Calculated properties

Within RPBE on rescaled r2SCAN geometries, H at a vacancy trap on the Al sublattice of V2AlC in P63/mmc (remark: not checked against measurements) is found to have a log10 of the vacancies per host atom needed to trap half of the H (100 °C) of -14.1, a log10 of the vacancies per host atom needed to trap half of the H (400 °C) of -8.0 and a log10 of the vacancies per host atom needed to trap half of the H (800 °C) of -5.1.
Within RPBE on rescaled r2SCAN geometries, H at a vacancy trap on the B sublattice of TaB2 in P6/mmm (remark: not checked against measurements; the real crystal is probably full of vacancies, unlike this ideal one) is found to have a log10 of the vacancies per host atom needed to trap half of the H (100 °C) of -21.1, a log10 of the vacancies per host atom needed to trap half of the H (400 °C) of -11.8 and a log10 of the vacancies per host atom needed to trap half of the H (800 °C) of -7.5.
Within RPBE on rescaled r2SCAN geometries, H at a vacancy trap on the Al sublattice of Ni2Al3 in P-3m1 (the lowest of the inequivalent Al sites) (remark: not checked against measurements; includes the vacancy's move to another kind of site) is found to have a log10 of the vacancies per host atom needed to trap half of the H (100 °C) of -10.3, a log10 of the vacancies per host atom needed to trap half of the H (400 °C) of -6.3 and a log10 of the vacancies per host atom needed to trap half of the H (800 °C) of -4.5.
Within PBEsol on rescaled r2SCAN geometries, H bound to a monovacancy in Rh in Fm-3m (remark: not checked against measurements) is found to have a log10 of the vacancies per host atom needed to trap half of the H (100 °C) of -6.8, a log10 of the vacancies per host atom needed to trap half of the H (400 °C) of -4.0 and a log10 of the vacancies per host atom needed to trap half of the H (800 °C) of -2.7.